[DFT-PBEsol] Pb3SSeTe (#156) (remark: doubtful): average high-frequency dielectric constant = 8.524, directionally averaged long-wavelength refractive index = 2.920
[SG4] KScPo2 (#194) (remark: doubtful): average high-frequency dielectric constant = 10.70, directionally averaged long-wavelength refractive index = 3.272
[DFT-r2SCAN] Zn5S4Te (#44): average high-frequency dielectric constant = 5.987, directionally averaged long-wavelength refractive index = 2.447
[SOGGA] Cd4SrO5 (#87) (remark: doubtful): average high-frequency dielectric constant = 6.524, directionally averaged long-wavelength refractive index = 2.554
[DFT-PBEsol] BaCdMgTe3 (Cmcm) (remark: doubtful): average high-frequency dielectric constant = 9.409, directionally averaged long-wavelength refractive index = 3.067
[DFT-r2SCAN] ZnMgO2 (#59): average high-frequency dielectric constant = 3.758, directionally averaged long-wavelength refractive index = 1.939
[HLE16] SrCaBi2O6 (#146), (10-10) plane strained biaxially by -1.5%: average high-frequency dielectric constant = 4.246, directionally averaged long-wavelength refractive index = 2.061
[DFT (LDA)] AlPSnS (P3m1) (remark: doubtful): average high-frequency dielectric constant = 9.712, directionally averaged long-wavelength refractive index = 3.116